transition-state theory on r²SCAN+rVV10 run on amorphous WO3 with 4.1 OH per nm² (a model of tungsten's native oxide), reaction O-H* + Hf(NMe2)4 → O-Hf(NMe2)3* + HNMe2 (Hf(NMe2)4 = tetrakis(dimethylamido)hafnium) at a full inhibitor layer of acetic acid (bound by AcOH + OH* → C2H3O2* + H2O; 3.4 per nm²), 1.46 nm² cell, gas at 10 Pa (remark: not checked against measurements; from a constrained structure, not a true saddle; may be too low, as electrons probably enter the slab's coarsely sampled conduction band; one patch of a glass that a learned potential made; the true top may be higher; with estimated vibrations) finished: Arrhenius activation energy for reaction from the adsorbed state (250 °C) = 0.72 eV, base-10 logarithm of the Arrhenius A factor for reaction from the adsorbed precursor state in s⁻¹ at 250 °C = 13.4, log10(k/s⁻¹) from the adsorbed state at 250 °C = 6.5, log10(k_−1/s⁻¹) for the reverse step at 250 °C = 3.3, log10 of the reaction probability per impingement at T = 250 °C = -2.9
transition-state theory on rev-vdW-DF2//r²SCAN+rVV10 run on amorphous Si3N4 with surface densities of 4.3 NH2 and 4.3 NH per nm², reaction [C4H10O3Si]H* + Ru(EtCp)2 → [C4H10O3Si]Ru(EtCp)* + EtCpH (Ru(EtCp)2 = bis(ethylcyclopentadienyl)ruthenium) at a full inhibitor layer of butyltrihydroxysilane (bound by Si(nBu)(OH)3 + NH2* → SiC4H11O3* + NH3; 3.4 per nm²), 1.16 nm² cell, gas at 10 Pa (remark: not checked against measurements; its edge-sharing tetrahedra may be unusually reactive; one patch of a glass that a learned potential made; the slab has a lower form; with estimated vibrations) finished: Arrhenius activation energy for reaction from the adsorbed state (250 °C) = 3.00 eV, log10(k/s⁻¹) from the adsorbed state at 250 °C = -16.0, log10(k_−1/s⁻¹) for the reverse step at 250 °C = 6.6, Arrhenius activation energy for desorption of the gaseous product at 250 °C = 0.69 eV, common logarithm of k_des in s⁻¹ for the volatile product at 250 °C = 9.3, log10 of the reaction probability per impingement at T = 250 °C = -27.0
transition-state theory on optB88-vdW//r²SCAN+rVV10 run on bare W(110), reaction AlCl3 → AlCl2* + Cl* at a full inhibitor layer of (dimethylamino)trimethylsilane (bound by SiMe3(NMe2) → SiC5H14N* + ½ H2; 2.0 per nm²), less one molecule per cell,, 1.48 nm² cell, gas at 10 Pa (remark: not checked against measurements; with estimated vibrations) finished: Arrhenius activation energy for reaction from the adsorbed state (250 °C) = 0.16 eV, log10(k/s⁻¹) from the adsorbed state at 250 °C = 11.6, log10(k_−1/s⁻¹) for the reverse step at 250 °C = 12.2, log10 of forward reaction events per site per second at 250 °C, disregarding the reverse reaction = 4.3
transition-state theory on r²SCAN+rVV10 run on amorphous SiO2 with 4.1 OH per nm², reaction O-[C5H13O2Si]* + Mo(NtBu)2(NMe2)2 → O-Mo(NtBu)2(NMe2)* + [C5H13O2Si]NMe2 (Mo(NtBu)2(NMe2)2 = bis(tert-butylimido)bis(dimethylamido)molybdenum) at a full inhibitor layer of trimethoxy(propyl)silane (bound by Si(nPr)(OMe)3 + H* → SiC5H13O2* + CH4O; 2.8 per nm²), 1.45 nm² cell, gas at 10 Pa (remark: not checked against measurements; from a constrained structure, not a true saddle; one patch of a glass that a learned potential made; the slab has a lower form; with estimated vibrations) finished: Arrhenius activation energy for reaction from the adsorbed state (250 °C) = 4.75 eV, base-10 logarithm of the Arrhenius A factor for reaction from the adsorbed precursor state in s⁻¹ at 250 °C = 7.8, log10(k/s⁻¹) from the adsorbed state at 250 °C = -37.9, log10 of the reaction probability per impingement at T = 250 °C = -50.8
transition-state theory on ωB97M-V//r²SCAN+rVV10 run on amorphous HfO2 with 6.7 OH/nm², reaction O-H* + Hf(MeCp)2Me2 → O-Hf(MeCp)2Me* + CH4 (Hf(MeCp)2Me2 = dimethylbis(methylcyclopentadienyl)hafnium) at a full inhibitor layer of acetic acid (bound by AcOH + OH* → C2H3O2* + H2O; 6.7 per nm²), less one molecule per cell,, 1.19 nm² cell, gas at 10 Pa (remark: not checked against measurements; a surface atom is drawn up, over an unknown barrier; an unconfirmed saddle; one patch of a glass that a learned potential made; with estimated vibrations) finished: Arrhenius activation energy for reaction from the adsorbed state (250 °C) = 1.48 eV, log10(k/s⁻¹) from the adsorbed state at 250 °C = -1.9, log10(k_−1/s⁻¹) for the reverse step at 250 °C = -12.0, log10 of the reaction probability per impingement at T = 250 °C = -12.2
transition-state theory on r²SCAN+rVV10 run on bare Ru(0001) slab, reaction Ru(EtCp)(dmpd) → C14H19Ru* + H* (by C-H scission; Ru(EtCp)(dmpd) = (2,4-dimethylpentadienyl)(ethylcyclopentadienyl)ruthenium) at a full inhibitor layer of butylphosphonic acid (bound by BuPO3H2 → PC4H10O3* + ½ H2; 5.7 per nm²), less one molecule per cell,, 1.57 nm² cell, gas at 10 Pa (remark: not checked against measurements; a higher saddle may lie on the way; an unconfirmed saddle; the reference layer relaxed to a lower form; with estimated vibrations) finished: Arrhenius activation energy for reaction from the adsorbed state (250 °C) = 2.98 eV, base-10 logarithm of the Arrhenius A factor for reaction from the adsorbed precursor state in s⁻¹ at 250 °C = 14.0, log10(k/s⁻¹) from the adsorbed state at 250 °C = -14.7, log10 of the reaction probability per impingement at T = 250 °C = -29.1
transition-state theory on optB88-vdW//r²SCAN+rVV10 run on Cu2O(100) surface bearing 5.6 bridging OH groups per nm², representing the native oxide of copper, reaction OH* + aniline → NHPh* + H2O, 1.43 nm² cell, gas at 10 Pa (remark: r2SCAN+rVV10 missed its lab check on sticking probabilities) finished: Arrhenius activation energy for reaction from the adsorbed state (250 °C) = 0.57 eV, log10(k/s⁻¹) from the adsorbed state at 250 °C = 6.7, log10(k_−1/s⁻¹) for the reverse step at 250 °C = 6.6, log10 of the reaction probability per impingement at T = 250 °C = -3.0
transition-state theory on r²SCAN+rVV10 run on bare Cu(111) slab, reaction Ru(dmbd)(CO)3 → Ru(dmbd)(CO)2* + CO* (Ru(dmbd)(CO)3 = tricarbonyl(2,3-dimethylbutadiene)ruthenium) at a full inhibitor layer of pyridine (bound by pyridine → C5H4N* + ½ H2; 4.7 per nm²), less one molecule per cell,, 1.48 nm² cell, gas at 10 Pa (remark: not checked against measurements; an unconfirmed saddle; with estimated vibrations) finished: Arrhenius activation energy for reaction from the adsorbed state (250 °C) = 2.05 eV, base-10 logarithm of the Arrhenius A factor for reaction from the adsorbed precursor state in s⁻¹ at 250 °C = 11.1, log10(k/s⁻¹) from the adsorbed state at 250 °C = -8.7, log10(k_−1/s⁻¹) for the reverse step at 250 °C = -1.4, log10 of forward reaction events per site per second at 250 °C, disregarding the reverse reaction = -15.2
transition-state theory on r²SCAN+rVV10 run on amorphous Al2O3 with 7.2 OH/nm², reaction O-H* + MoCl5 → O-MoCl4* + HCl at a full inhibitor layer of HCOOH (bound by HCOOH + OH* → CHO2* + H2O; 4.5 per nm²), 1.11 nm² cell, gas at 10 Pa (remark: not checked against measurements; an unconfirmed saddle; one patch of a glass that a learned potential made; other bonds change too; the slab has a lower form; with estimated vibrations) finished: Arrhenius activation energy for reaction from the adsorbed state (400 °C) = 2.15 eV, base-10 logarithm of the Arrhenius A factor for reaction from the adsorbed precursor state in s⁻¹ at 400 °C = 13.2, log10(k/s⁻¹) from the adsorbed state at 400 °C = -2.9, log10(k_−1/s⁻¹) for the reverse step at 400 °C = 6.6, log10 of the reaction probability per impingement at T = 400 °C = -11.5
transition-state theory on HSE06-D3(BJ)//r²SCAN+rVV10 run on amorphous Ta2O5 with 4.7 OH/nm², reaction [C2H5O]* + MoO2Cl2 → Cl* + [C2H5O]MoO2Cl at a full inhibitor layer of ethanol (bound by EtOH + OH* → C2H5O* + H2O; 4.7 per nm²), 1.27 nm² cell, gas at 10 Pa (remark: not checked against measurements; from a constrained structure, not a true saddle; one patch of a glass that a learned potential made; the products lie above the transition state; the slab has a lower form; with estimated vibrations) finished: Arrhenius activation energy for reaction from the adsorbed state (400 °C) = 0.38 eV, log10(k/s⁻¹) from the adsorbed state at 400 °C = 10.4, log10 of the reaction probability per impingement at T = 400 °C = -1.7
transition-state theory on r²SCAN+rVV10 run on bare Mo(110), reaction MoO2Cl2 → MoOCl2* + O* at a full inhibitor layer of 1-hexyne (bound by BuCCH → C6H9* + ½ H2; 5.9 per nm²), less one molecule per cell,, 1.54 nm² cell, gas at 10 Pa (remark: not checked against measurements; from a constrained structure, not a true saddle; other bonds change too; the top may be a constrained point on the way into the layer; with estimated vibrations) finished: Arrhenius activation energy for reaction from the adsorbed state (400 °C) = 0.34 eV, base-10 logarithm of the Arrhenius A factor for reaction from the adsorbed precursor state in s⁻¹ at 400 °C = 12.2, log10(k/s⁻¹) from the adsorbed state at 400 °C = 9.7, log10(k_−1/s⁻¹) for the reverse step at 400 °C = -13.2, log10 of the reaction probability per impingement at T = 400 °C = -3.1
transition-state theory on r²SCAN+rVV10 run on TiN(111), with a full layer of O in the places of the next N, and H on one O in three, reaction O-H* + MoO2Cl2 → O-MoO2Cl* + HCl at a full inhibitor layer of trimethoxy(propyl)silane (bound by Si(nPr)(OMe)3 + H* → SiC5H13O2* + CH4O; 1.8 per nm²), 1.62 nm² cell, gas at 10 Pa (remark: not checked against measurements; from a constrained structure, not a true saddle; other bonds change too; the adsorbed precursor is ionized, so this holds only at about one per cell; the products lie above the transition state; with estimated vibrations) finished: Arrhenius activation energy for reaction from the adsorbed state (400 °C) = 0.21 eV, base-10 logarithm of the Arrhenius A factor for reaction from the adsorbed precursor state in s⁻¹ at 400 °C = 12.0, log10(k/s⁻¹) from the adsorbed state at 400 °C = 10.4
transition-state theory on rev-vdW-DF2//r²SCAN+rVV10 run on hydroxylated m-ZrO2(-111) surface (4.5 bridging OH/nm²), reaction O-H* + Ru(tmm)(CO)3 → O-Ru(CO)3(tmm·H)* (Ru(tmm)(CO)3 = tricarbonyl(trimethylenemethane)ruthenium) at a full inhibitor layer of butanal (bound by butanal + H* → C4H9O*; 3.0 per nm²), less one molecule per cell,, 1.33 nm² cell, gas at 10 Pa (remark: not checked against measurements; from a constrained structure, not a true saddle; the true top may be higher; with estimated vibrations) finished: Arrhenius activation energy for reaction from the adsorbed state (250 °C) = 1.15 eV, log10(k/s⁻¹) from the adsorbed state at 250 °C = 2.9, log10(k_−1/s⁻¹) for the reverse step at 250 °C = 6.7, log10 of forward reaction events per site per second at 250 °C, disregarding the reverse reaction = -4.1
transition-state theory on rev-vdW-DF2//r²SCAN+rVV10 run on bare Pt(111) slab, reaction Hf(NEtMe)4 → C12H31HfN4* + H* (by C-H scission; Hf(NEtMe)4 = tetrakis(ethylmethylamido)hafnium), 1.07 nm² cell, gas at 10 Pa (remark: this method missed its lab check on sticking probabilities; crowded by its periodic images; its electronic state is in doubt; with estimated vibrations) finished: Arrhenius activation energy for reaction from the adsorbed state (250 °C) = 0.59 eV, log10(k/s⁻¹) from the adsorbed state at 250 °C = 7.4, log10(k_−1/s⁻¹) for the reverse step at 250 °C = 6.5, log10 of the reaction probability per impingement at T = 250 °C = 0.0
transition-state theory on HSE06-D3(BJ)//r²SCAN+rVV10 run on Si(100)-(2×1):H with one H per dimer atom, reaction BuSH → SBu* + H* (by S-H scission, opening one of the surface's Si-Si bonds; BuSH = butanethiol), 1.18 nm² cell, gas at 10 Pa (remark: r2SCAN+rVV10 missed its lab check on sticking probabilities) finished: Arrhenius activation energy for reaction from the adsorbed state (250 °C) = 1.34 eV, log10(k/s⁻¹) from the adsorbed state at 250 °C = -0.6, log10(k_−1/s⁻¹) for the reverse step at 250 °C = -4.0, log10 of the reaction probability per impingement at T = 250 °C = -13.5
transition-state theory on rev-vdW-DF2//r²SCAN+rVV10 run on amorphous MoO3 with 4.1 OH per nm² (a model of molybdenum's native oxide), reaction O-H* + MoO2Br2 → O-MoO2Br* + HBr, 1.46 nm² cell, gas at 10 Pa (remark: this method missed its lab check on sticking probabilities; an upper limit; from a constrained structure, not a true saddle; one patch of a glass that a learned potential made; with estimated vibrations) finished: Arrhenius activation energy for reaction from the adsorbed state (250 °C) = 0.94 eV, log10(k/s⁻¹) from the adsorbed state at 250 °C = 3.7, log10 of the reaction probability per impingement at T = 250 °C = -7.4
transition-state theory on optB88-vdW//r²SCAN+rVV10 run on wurtzite CoO(0001) with 5.7 bridging OH per nm² (a model of cobalt's native oxide), reaction O-H* + Hf(NMe2)4 → O-Hf(NMe2)3* + HNMe2 (Hf(NMe2)4 = tetrakis(dimethylamido)hafnium) at a full inhibitor layer of aniline (bound by aniline + OH* → C6H6N* + H2O; 3.6 per nm²), 1.40 nm² cell, gas at 10 Pa (remark: not checked against measurements; this method nearly closes the oxide's gap; with estimated vibrations) finished: Arrhenius activation energy for reaction from the adsorbed state (250 °C) = 1.09 eV, log10(k/s⁻¹) from the adsorbed state at 250 °C = -2.7, log10 of the reaction probability per impingement at T = 250 °C = -12.9
transition-state theory on rev-vdW-DF2//r²SCAN+rVV10 run on amorphous TiO2 with 4.1 OH/nm², reaction O-H* + Ti(NMe2)4 → O-Ti(NMe2)3* + HNMe2 (Ti(NMe2)4 = tetrakis(dimethylamido)titanium) at a full inhibitor layer of aniline (bound by aniline + OH* → C6H6N* + H2O; 2.7 per nm²), 1.46 nm² cell, gas at 10 Pa (remark: not checked against measurements; one patch of a glass that a learned potential made; the top may be a constrained point on the way into the layer; with estimated vibrations) finished: Arrhenius activation energy for reaction from the adsorbed state (250 °C) = 0.63 eV, log10(k/s⁻¹) from the adsorbed state at 250 °C = 2.1, log10 of the reaction probability per impingement at T = 250 °C = -8.0
transition-state theory on rev-vdW-DF2//r²SCAN+rVV10 run on bare C54-TiSi2(001), reaction Ru(EtCp)(NC4H4) → C11H12NRu* + H* (by C-H scission; Ru(EtCp)(NC4H4) = (ethylcyclopentadienyl)(pyrrolyl)ruthenium), 1.57 nm² cell, gas at 10 Pa (remark: this method missed its lab check on sticking probabilities; its electronic state is in doubt; the adsorbed molecule has a nearly broken bond; the slab has a lower form) finished: Arrhenius activation energy for reaction from the adsorbed state (250 °C) = 0.77 eV, log10(k/s⁻¹) from the adsorbed state at 250 °C = 5.3